DFT results

Compound & Symmetry & System & Functional & Remark & Result \\
\hline
Sr2MgLi & P4mm, #99 & - & GGA-PBEsol & doubtful & Drude ħω_p (c-axis component) 2.831 eV \\
La2CuZnSi2 & P-6m2, #187 & - & GGA-PBEsol & doubtful: two programs disagree under PBEsol & Drude ħω_p (c-axis component) 1.422 eV; (ρλ)_c 43.35 10⁻¹⁶ Ω m² \\
CoCu2In & P4/mmm, #123 & on the lattice of PdCu2In & GGA-PBEsol & - & Drude ħω_p (c-axis component) 2.598 eV; (ρλ)_avg over directions 13.48 10⁻¹⁶ Ω m²; basal-plane resistivity scaling figure of merit (ρ0λ) 11.10 10⁻¹⁶ Ω m²; (ρλ)_c 23.61 10⁻¹⁶ Ω m² \\
ordered Ba1.5Ca0.5Mg & P4/mmm, #123 & - & r²SCAN & doubtful & Drude ħω_p (c-axis component) 2.335 eV \\
Cu3Ag & I4/mmm, #139 & on the lattice of Pd3Ag & r²SCAN & doubtful & Drude ħω_p (c-axis component) 8.533 eV \\
HfZr4Ga & P4/mmm & - & GGA-PBEsol & doubtful & Drude ħω_p (c-axis component) 3.047 eV \\
Nb2AlC & R-3m, #166 & - & GGA-PBEsol & doubtful & Drude ħω_p (c-axis component) 4.375 eV \\
SrAu2Zn2 & I4/mmm, #139 & - & GGA-PBEsol & doubtful & Drude ħω_p (c-axis component) 5.051 eV \\